Simulation summary

YScP2O8 [I-4m2] by GGA-PBEsol -> ρ 4.006 g/cm^3, ⟨dNN⟩ 1.661 angstrom, a-axis length 6.753 angstrom, lattice constant c 5.888 angstrom, mean nearest-neighbour (NN) distance of yttrium for a coordination number of 8 2.293 angstrom, mean nearest-neighbour (NN) distance of scandium for a coordination number of 8 2.244 angstrom
NbRuRhGa [P4mm] by r²SCAN -> ρ 10.38 g/cm^3, ⟨dNN⟩ 2.623 angstrom, a-axis length 3.018 angstrom, lattice constant c 6.436 angstrom, mean distance d_avg of the 8 nearest atoms from the Ga site 2.606 angstrom
SrCl2 [Pnnm] by GGA-PBEsol -> ρ 2.700 g/cm^3, ⟨dNN⟩ 2.868 angstrom, a-axis length 6.613 angstrom, lattice constant c 4.436 angstrom, mean distance d_avg of the 6 nearest atoms from the Sr site 2.871 angstrom [measured: SrCl2 (Fm-3m): density = 3.094 g/cm³]
high-pressure rhombohedral KO3Cl by GGA-PBEsol -> ρ 2.507 g/cm^3, ⟨dNN⟩ 1.770 angstrom, a-axis length 5.715 angstrom, lattice constant c 8.609 angstrom, mean distance d_avg of the 3 nearest atoms from the Cl site 1.503 angstrom [measured: KO3Cl (P21/m): density = 2.3 g/cm³ (298 K)]